Computed values

Within r2SCAN+SOC, TiVRhAl intermetallic in F-43m is found to have a spin-only saturation magnetization μ₀M_s of 0.60 T.
YGe2NbO8 in I-4m2 was studied in r2SCAN, where its slope of Eg versus pressure equals 26.9 meV/GPa, its calculated derivative of the band gap with respect to ln V equals -5.25 eV, its calculated dE_g^dir/d ln V equals -5.92 eV and its bulk modulus of elasticity equals 195 GPa.
Pb2TeSe in R-3m was studied in r2SCAN+rVV10, where its in-plane (ab) hole effective mass equals 0.15 m0 and its hole eff. mass (c direction) equals 0.14 m0.
BaCa2MgIn4 intermetallic in R-3m was studied in r2SCAN, where its volume equals 31 Å³/atom.
Cs2DyLuS4 in P-3m1 was studied in r2SCAN+rVV10, where its average QTAIM atomic volume of Cs equals 34.2 Å^3, its average QTAIM atomic volume of Dy equals 15.7 Å^3, its average QTAIM atomic volume of Lu equals 14.2 Å^3 and its average QTAIM atomic volume of S equals 31.1 Å^3.
Within HSE06, C13H13NOSe in P-1 is found to have a calculated smallest direct gap of 3.19 eV and a calculated band-gap energy (incl. SOC) of 3.17 eV.
Within r2SCAN, strontium indium fluoride (Sr2InF7) in P21/c is found to have a number of 5s electrons per indium atom in filled states of 0.4, a centre of gravity of the occupied In 5s states with respect to the top of the valence band of -3.92 eV, a number of 5p electrons per indium atom in filled states of 0.5, a centre of gravity of the occupied In 5p states with respect to the top of the valence band of -2.42 eV, a number of 2p electrons per fluorine atom in filled states of 5.7 and a centre of gravity of the occupied F 2p states with respect to the top of the valence band of -1.20 eV.
Within r2SCAN, YAu4Al3 intermetallic in P4/mmm is found to have a spectral width of the indefinite-permittivity range of 0.00 eV and a mean interband ε″ (800–2500 nm) of 41.
Within r2SCAN+U, calcium manganese oxide (CaMn4O8) in P-1 is found to have an average QTAIM atomic volume of Ca of 13.1 Å^3, an average QTAIM atomic volume of Mn of 7.4 Å^3 and an average QTAIM atomic volume of O of 14.7 Å^3.
palladium titanium selenide (PdTi3Se6) in R-3 was studied in r2SCAN, where its Im ε_inter at ħω = 0.5 eV equals 31, its Im ε_inter at ħω = 0.75 eV equals 30, its Im ε_inter at ħω = 1 eV equals 21, its Im ε_inter at ħω = 1.25 eV equals 12, its Im ε_inter at ħω = 1.5 eV equals 12 and its Im ε_inter at ħω = 2 eV equals 12.
Within r2SCAN, La4RuAg intermetallic in F-43m is found to have a nearest-neighbour La–Ru distance of 2.81 angstrom, an Ag–Ag nearest-neighbor distance of 3.11 angstrom and a nearest-neighbour La–Ag distance of 3.43 angstrom.
Pr2Te4O11 in C2/c was studied in r2SCAN, where its electron effective mass in a direction tilted 14 degrees from the c axis equals 1.0 m0, its me*[010] equals 3.4 m0 and its effective mass of conduction electrons along a direction inclined 14° to the reciprocal lattice vector a* equals 4.0 m0.
Within r2SCAN, gadolinium zirconium oxide (Gd4Zr3O12) in P1 is found to have a K/G of 2.26, a vl of 6.17 km s⁻¹, a transverse elastic wave velocity vt of 3.25 km s⁻¹, an average acoustic velocity of 3.64 km s⁻¹, a Debye temperature of 455 K and a κL,min of 1.2 W/(m·K).
γ′-trinickel aluminide in Pm-3m was studied in r2SCAN, where its volume equals 11 Å³/atom.
Within r2SCAN, La2Mg3Ag9 intermetallic in C222 is found to have a La 5d PDOS at EF (states/eV/La atom) of 1.21, a La 4f PDOS at EF (states/eV/La atom) of 0.14 and an Ag 4d PDOS at EF (states/eV/Ag atom) of 0.032.
Within r2SCAN+U, silver palladium chromium oxide (AgPdCrO4) in Imma is found to have a Néel point of 39 K, a T_ord (mean field) of 55 K, an asymptotic Curie temperature of -46 K, a magnon energy bandwidth of 11 meV, a spin-wave velocity vsw (maximum) of 5.5 km s⁻¹ and a lowest magnon velocity of 3.6 km s⁻¹.